{"compound": "wurtzite GaN", "space_group": "P63mc", "system": "Cd on Ga's site next to In on Ga's site, charge +1, spin 1, about C1 symmetry, nucleus: N with 3 Ga at 1.94 to 1.96 Å and 1 Cd at 2.19 Å, with the most spin", "method": "r2SCAN on HSE06 geometries", "¹⁴N NQCC [MHz]": 1.16, "spin density integrated over the atom's Voronoi cell [electrons]": 0.297}
{"compound": "the reaction Ta((CH3)3CN)(N(CH3)2)2(NH2)* → Ta((CH3)3CN)(N(CH3)2)2* + NH2* on N-terminated ε-TaN(10-11)", "method": "harmonic transition-state theory on RPBE//rev-vdW-DF2", "remark": "the barrier may be far too high, as the path may not begin at the reactant's lowest pose", "200 °C forward rate constant, log10(k/s⁻¹)": 2.5, "300 °C forward rate constant, log10(k/s⁻¹)": 4.5, "400 °C forward rate constant, log10(k/s⁻¹)": 5.9, "lg(k_rev/s⁻¹) at 300 °C, site-normalised, unit coverages": -6.0}
{"compound": "amorphous In-Zn-O with In:Zn = 1:5", "system": "O atom (bonded to 4 Zn; 3.59 Å from the defect) at interstitial H (charge +1; as a hydroxyl; nearest metals Zn at 2.4 Å, Zn at 2.6 Å, Zn at 2.6 Å, Zn at 2.8 Å and Zn at 2.9 Å)", "method": "HSE06 on r2SCAN geometries", "remark": "such values missed their lab check; a learned potential made the glass; includes a lasting rearrangement of the glass", "C_Q(¹⁷O) [MHz]": -2.11}
{"compound": "monoclinic ZrO2", "space_group": "P21/c", "system": "Y on Zr's site next to a vacancy of O, charge 0, spin 1/2, on the O site with 3 Zr at a mean 2.09 Å, about C1 symmetry, nucleus: Zr with 6 O at 2.05 to 2.27 Å, 3.49 Å from the atom with the most spin", "method": "r2SCAN on HSE06 geometries", "remark": "hardly checked against measurements for such a metal; the orbital term is left out, and may be large; the isotropic part lacks core polarization; in a test radical the isotropic part was over 25% off the all-electron value", "anisotropic component (A∥ − A_iso)/2 of the ⁹¹Zr hyperfine tensor [MHz]": -11.2}
{"compound": "vacancy on the Ga site near the interface of Si3N4 on both polar surfaces of Al0.25Ga0.75N", "system": "interface 2: N-polar Al0.25Ga0.75N(000-1) against Si3N4, site 3.9 Å into Al0.25Ga0.75N with 4 N neighbours", "method": "TASK", "remark": "one site in one model; a nearby site is lower; a lower state of another sort isn't counted; the same calculation in HSE06 missed its lab check", "effective correlation energy U_eff at charge state 0 [eV]": 0.61}
{"compound": "amorphous oxide with a metal composition of In:Ga:Zn = 2:1:3", "system": "Zn atom (bonded to 5 O; 3.33 Å from the defect) at an O vacancy holding one H (charge -1; as H on metal; the missing O was bonded to 1 In and 2 Zn; nearest metals Zn at 1.2 Å, In at 1.8 Å, Zn at 2.0 Å, Zn at 3.2 Å and Zn at 3.3 Å)", "method": "LAK on r2SCAN geometries", "remark": "such values missed their lab check; a learned potential made the glass; it may ionize in a larger cell; metals trap two of the electrons, and in HSE06 such forms are almost never as stable as charge +1", "C_Q(⁶⁷Zn) [MHz]": -5.1}
{"compound": "the reaction SiH(CH3)3* → Si(CH3)3* + H* on Ru(0001) precovered with 11.8 F per nm²", "system": "1.02 nm² cell", "method": "harmonic transition-state theory on RPBE//rev-vdW-DF2", "remark": "the barrier may be too high, as the path starts above the reactants' lowest state; any barrier to entering the layer is left out; may be too fast, as any rise to the separated fragments isn't counted", "log10 of the reactive sticking probability at 300 °C, assuming no blocking by the layer": -21.7}
{"compound": "interstitial oxygen in amorphous indium gallium zinc oxide (In:Ga:Zn = 5:1:3)", "system": "where the defect of charge 0 is a peroxide species, first O coordinated to Zn at 1.97 Å and In at 2.35 Å, second to In at 2.11 and 2.16 Å", "method": "HSE06 hybrid DFT", "remark": "a learned potential made the glass; not checked against measurements, and a related check on crystals missed; a single hole may be bound too weakly; one site in one model", "effective electron–electron correlation energy U [eV]": -0.62}
{"compound": "clean monoclinic HfO2(001) surface", "system": "S atom (bonded to 2 H, and to Hf of the surface; donating an H bond to O) of intact adsorbed H2S, at a coverage of 0.95/nm²", "method": "HSE06 ΔSCF on r2SCAN+rVV10 geometries", "remark": "not checked against measurements; the surface is metastable, as it has a lower form; at best metastable, as a reacted form is lower", "S 2p3/2 chemical shift referenced to the sulfur atom bonded to 2 H in the free H2S molecule [eV]": -0.62}
{"compound": "amorphous Ga2O3", "system": "Ga atom (neighbours O at 1.81, 1.85, 1.88 and 1.92 Å; nearest metal Ga at 2.99 Å; 1.99 Å from the defect) at an O vacancy (charge +2; the missing O was bonded to 3 Ga; nearest metals Ga at 2.0 Å, Ga at 2.2 Å, Ga at 2.6 Å, Ga at 3.1 Å and Ga at 3.4 Å)", "method": "LAK on r2SCAN geometries", "remark": "such values missed their lab check; a learned potential made the glass", "NQCC C_Q for Ga-71 [MHz]": 17.1, "η_Q": 0.61}
{"compound": "quartz (silica)", "space_group": "P3_221, #154", "system": "F-for-O substitution paired with a vacant O site, net spin moment: 0 μB for charge +3, 1 μB for charge +2, metastable defect configuration for charge +3", "method": "HSE06 hybrid DFT", "remark": "one charge is never the lowest (negative U); the pair isn't bound at some charges; an unsure charge correction; such energies were too low in their lab check", "vertical transition energy for radiative electron capture, initial charge state +3 [eV]": 3.59, "E_opt (vertical), hole photoionization to the valence band from charge +3 [eV]": 4.23}
{"compound": "Cu at the Rh(111)/bilayer graphene coincidence interface", "system": "one solute atom in 0.81 nm², cells matched 13:16 at the surfaces, in-plane twist 13.9°, graphene strains -1.6% and -1.6%", "method": "r2SCAN+rVV10", "remark": "not checked against measurements; an idealized interface, with no sites tried inside the graphene; the host has moments that may be an artifact", "surface segregation energy, substitutional solute in bulk Rh to the Rh fracture surface, negative if bound [eV]": -0.38}
{"compound": "InGaZnO4 quenched into the amorphous state at 3 K ps⁻¹", "system": "Zn atom (bonded to 4 O; 3.73 Å from the defect) at an O vacancy with one H 4.4 Å away (charge +1; as H on metal; the missing O was bonded to 2 Ga and 1 Zn; the metals nearest to the vacant site are Ga at 1.8 Å, Ga at 2.0 Å, Zn at 2.7 Å, Zn at 2.9 Å and Zn at 3.2 Å)", "method": "r2SCAN meta-GGA", "remark": "such values missed their lab check; a learned potential made the glass", "C_Q(⁶⁷Zn) [MHz]": -21.9, "η_Q": 0.23}
{"compound": "vapor-phase conversion of RuCl2(CO)2 and N2O to RuOCl2(CO)2 and N2 via oxygen transfer", "method": "r2SCAN-D4//ωB97X-D3(BJ)", "remark": "the same calculation in ωB97M-V missed its lab check on transition metals' reaction enthalpies; spin-contaminated; a ground state's spin is unsure", "enthalpy of reaction at 298 K [kJ mol⁻¹]": -36.2}
{"compound": "EtCp adsorbed on Rh(100)", "method": "rev-vdW-DF2", "remark": "this method missed its lab check", "E_form using CH4 gas and H2 gas as references [eV]": 4.18}
{"compound": "amorphous In-Ga oxide (In:Ga = 1:1)", "system": "Ga atom (bonded to 5 O at 1.87 to 2.05 Å), defect-free, quenched sample 6", "method": "HSE06 on r2SCAN geometries", "remark": "such values missed their lab check; a learned potential made the glass", "NQCC C_Q for Ga-71 [MHz]": 18.1}